First-principles data

- TiP-type ZrAs: r2SCAN meta-GGA density ρ 6.73 g/cm³, E_compound − E_competing phases -221 meV atom⁻¹, E_coh 5.61 eV/atom, density of states at the Fermi level 0.34 per eV per atom
- RhIrBe2 (space group No. 225): r2SCAN meta-GGA volume per atom 10.7 Å³ per atom
- MgAg8Sb (space group No. 83): r2SCAN meta-GGA total solar absorptance of a smooth, flat surface 24 %, localized surface plasmon resonance quality factor −ε1/ε2 at 633 nm 1.20, optical reflectivity at a wavelength of 633 nm 76 %, visible light transmittance of a film 10 nm thick 30 %, absolute reflectance anisotropy between polarizations at 633 nm 6 points, ωp,mid/ωp,max (principal values) 1
- Li2Be(CN2)2 (space group No. 122): HSE06 hybrid DFT net magnetic moment μ 0.00 μ_B/atom
- Dion–Jacobson layered perovskite CsBiNb2O7: HSE06 hybrid DFT calculated band gap 4.02 eV
- BaBe2N2 (space group No. 140): r2SCAN meta-GGA volume per atom 13.4 Å³ per atom
- PbZn2PI3 (space group Amm2): HSE06 hybrid DFT calculated min. direct gap 2.15 eV
- HfSe2S (space group No. 11), temperature: 300: Boltzmann equation in r2SCAN+D4 κl,avg (300 K, phonon BTE, r2SCAN) 1.91 W/mK
- Ca2IrSiCl (space group R3m): r2SCAN+rVV10 volume per atom 22.6 Å³ per atom
- Au2Se (space group No. 166): HSE06 hybrid DFT calculated band gap 1.92 eV
- ZrSn2O6 (space group No. 58), temperature: 300, grain: 20: Boltzmann equation in r2SCAN κl,avg (300 K, phonon BTE, r2SCAN) 26.54 W/mK, worst-direction phonon thermal conductivity kph at 300 K (Boltzmann transport, r2SCAN) 19.55 W/mK, κph anisotropy ratio (max/min, 300 K, r2SCAN-BTE) 1.89, average frequency-normalised phonon linewidth at 300 K (Boltzmann transport, r2SCAN) 1.1 %, fraction of the phonon thermal conductivity carried by interband tunneling at 300 K (r2SCAN BTE) 4 %, κL (r2SCAN, T = 300 K, grain size 20 nm) 8.5 W/mK
- ZrO2 (space group Pnma): r2SCAN+rVV10 calculated band gap 4.69 eV [observed: ZrO2 (phase not stated): band gap 5.8 eV]
- RuOsGe3 (space group No. 116): r2SCAN+rVV10 density ρ 11.10 g/cm³, E_compound − E_competing phases 8 meV atom⁻¹, E_coh 5.70 eV/atom
- perovskite KMgH3: HSE06+D3 net magnetic moment μ 0.00 μ_B/atom
- KZr3C2O2 (space group No. 166): r2SCAN meta-GGA ρ(300 K) 20.9 μΩ cm
- TlGe2I5 (space group No. 140): r2SCAN+rVV10 net magnetic moment μ 0.00 μ_B/atom